{"formula": "In2STe2", "sg": "Fdd2", "case": "neutral In-on-Te antisite, 30-atom cell, from the pure elements", "xc": "LDA", "remark": "doubtful: it includes the strain energy of another functional's geometry", "ΔE_f [eV]": 1.32}
{"formula": "zinc indium selenide", "sg": "P-42m", "case": "neutral Zn-on-In antisite defect (ZnIn), 28-atom supercell, elemental reference states", "xc": "HSE", "remark": "doubtful: it includes the strain energy of another functional's geometry", "ΔE_f [eV]": 1.38}
{"formula": "Y4SbBi3", "sg": "P2/c", "case": "neutral Y monovacancy (VY) (next to 4 Bi and 2 Sb), 32-atom supercell, elemental reference states", "xc": "HSE", "remark": "doubtful: it includes the strain energy of another functional's geometry", "ΔE_f [eV]": 4.91}
{"formula": "Ta3WCu4Al4", "sg": "Cm", "case": "neutral Ta monovacancy (VTa) (next to 7 Al, 5 Cu and 4 Ta), 36-atom supercell, elemental reference states", "xc": "r2SCAN+SOC", "remark": "doubtful: it includes the strain energy of another functional's geometry", "ΔE_f [eV]": 3.42}
{"formula": "TiMo3Se3Te5", "sg": "P1", "case": "neutral Te monovacancy (VTe) (site 1 of 5), 24-atom supercell, elemental reference states", "xc": "SOGGA11", "remark": "doubtful: it includes the strain energy of another functional's geometry", "ΔE_f [eV]": 2.49}
{"formula": "sodium hexafluorotitanate", "sg": "P-31m", "case": "neutral Ti-on-Na antisite defect (TiNa), 27-atom supercell, elemental reference states", "xc": "optB86b-vdW", "remark": "doubtful: it includes the strain energy of another functional's geometry", "ΔE_f [eV]": 1.11}
{"formula": "Cs2Li2ThSe4", "sg": "C2/m", "case": "neutral Li monovacancy (VLi), 27-atom supercell, elemental reference states", "xc": "r²SCAN", "ΔE_f [eV]": 3.48}
{"formula": "Sr2CaCu2", "sg": "P4/mbm", "case": "neutral Sr-on-Ca antisite defect (SrCa), 30-atom supercell, elemental reference states", "xc": "SG4", "remark": "doubtful: it includes the strain energy of another functional's geometry", "ΔE_f [eV]": 0.10}
{"formula": "Co3Ni5", "sg": "P2/m", "case": "neutral Ni vacancy (site 3 of 3), 32-atom cell, Ni-rich", "xc": "r²SCAN", "ΔE_f [eV]": 1.72}
{"formula": "LaNi8P2", "sg": "C2/m", "case": "neutral Ni monovacancy (VNi) (next to 9 Ni and 2 P), 33-atom supercell, elemental reference states", "xc": "optB88-vdW", "remark": "doubtful: it includes the strain energy of another functional's geometry", "ΔE_f [eV]": 1.08}
{"formula": "RbMg4Sb3", "sg": "R-3m", "case": "neutral Rb self-interstitial (Rb_i), 32-atom supercell, elemental reference states", "xc": "GGA-PBEsol", "ΔE_f [eV]": 1.38}
{"formula": "ZrNbMoN3", "sg": "P-3m1", "case": "neutral interstitial H atom (H_i), 48-atom supercell, elemental reference states", "xc": "GGA-PBEsol", "ΔE_f [eV]": 0.52}
{"formula": "Zr6CoCl15", "sg": "Im-3m", "case": "neutral Cl monovacancy (VCl) (site 1 of 2), 44-atom supercell, elemental reference states", "xc": "GGA-PBEsol", "ΔE_f [eV]": 3.52}
{"formula": "RuZnSn4", "sg": "I4/mcm", "case": "neutral Sn vacancy, 24-atom cell, from the pure elements", "xc": "r2SCAN+SOC", "remark": "doubtful: it includes the strain energy of another functional's geometry", "ΔE_f [eV]": 0.75}
{"formula": "K2AcBiSe4", "sg": "P2/m", "case": "neutral Se interstitial, 32-atom cell, from the pure elements", "xc": "r²SCAN", "ΔE_f [eV]": 0.62}
{"formula": "Pt2PdAu9", "sg": "P4/mmm", "case": "neutral Au-on-Pt antisite, 24-atom cell, from the pure elements", "xc": "PET-OMat-S (machine-learned potential)", "ΔE_f [eV]": -0.14}
{"formula": "TaWMo2C4", "sg": "P3m1", "case": "neutral Ta vacancy, 32-atom cell, from the pure elements", "xc": "GGA-PBEsol", "ΔE_f [eV]": 4.66}
{"formula": "V3Mn2Co", "sg": "P4/mmm", "case": "neutral Mn-on-Co antisite defect (Mn_Co), 24-atom supercell, elemental reference states", "xc": "GGA-PBEsol", "ΔE_f [eV]": -0.47}
{"formula": "ordered In0.25Ga0.5Al0.25Sb", "sg": "I-42m", "case": "neutral Sb monovacancy (VSb), 32-atom supercell, elemental reference states", "xc": "HSE", "remark": "doubtful: it includes the strain energy of another functional's geometry", "ΔE_f [eV]": 3.13}
{"formula": "In5Ga2P2As5", "sg": "Imm2", "case": "neutral Ga monovacancy (VGa), 28-atom supercell, elemental reference states", "xc": "SevenNet-l3i5+D3(BJ) (machine-learned potential)", "ΔE_f [eV]": 2.37}
{"formula": "Ca2PdZn7", "sg": "P-4m2", "case": "neutral Pd-on-Zn antisite defect (PdZn) (site 1 of 5), 30-atom supercell, elemental reference states", "xc": "r²SCAN", "ΔE_f [eV]": -0.74}
{"formula": "CdCoC2O6", "sg": "R-3", "case": "neutral Cd-on-Co antisite defect (CdCo), 40-atom supercell, elemental reference states", "xc": "optPBE-vdW", "remark": "doubtful: it includes the strain energy of another functional's geometry", "ΔE_f [eV]": -0.31}
{"formula": "Ca2Ni3AgSb4", "sg": "P-4m2", "case": "neutral Ca monovacancy (VCa), 30-atom supercell, elemental reference states", "xc": "PET-OMAD-S (machine-learned potential)", "ΔE_f [eV]": 3.02}
{"formula": "ordered In0.25Ga0.75P0.875As0.125", "sg": "Cm", "case": "neutral P monovacancy (VP) (site 5 of 5), 32-atom supercell, elemental reference states", "xc": "HSE", "remark": "doubtful: it includes the strain energy of another functional's geometry", "ΔE_f [eV]": 3.13}
{"formula": "Sc3TiIr4", "sg": "P4/mmm", "case": "neutral Ti monovacancy (VTi), 32-atom supercell, elemental reference states", "xc": "PET-OMat-S (machine-learned potential)", "ΔE_f [eV]": 3.16}
{"formula": "MgZnSn3O8", "sg": "Cm", "case": "neutral O monovacancy (VO) (site 1 of 6), 26-atom supercell, elemental reference states", "xc": "MACE-MPA-0 (machine-learned potential)", "ΔE_f [eV]": 4.33}
{"formula": "CsMnVCl6", "sg": "P312", "case": "neutral interstitial H atom (H_i), 27-atom supercell, elemental reference states", "xc": "GAM", "remark": "doubtful: it includes the strain energy of another functional's geometry", "ΔE_f [eV]": 0.46}
{"formula": "CaAuAl", "sg": "Pnma", "case": "neutral Au self-interstitial (Au_i), 24-atom supercell, elemental reference states", "xc": "GGA-PBEsol", "ΔE_f [eV]": 1.24}
{"formula": "NbVP", "sg": "P31m", "case": "neutral Nb monovacancy (v_Nb), 27-atom supercell, elemental reference states", "xc": "r²SCAN", "ΔE_f [eV]": 2.85}
{"formula": "PtPdSi", "sg": "Pnma", "case": "neutral Pd vacancy, 24-atom cell, from the pure elements", "xc": "r²SCAN", "ΔE_f [eV]": 1.35}
{"formula": "Ag6Cu", "sg": "R-3m", "case": "neutral Cu self-interstitial (Cu_i), Ag-rich limit, 28-atom supercell", "xc": "PET-OMat-S (machine-learned potential)", "ΔE_f [eV]": 1.40}
{"formula": "Cs2WClBr5", "sg": "I4mm", "case": "neutral W-on-Br antisite (site 1 of 2), 36-atom cell, from the pure elements", "xc": "PET-MAD-S 1.6 (machine-learned potential)", "ΔE_f [eV]": 6.55}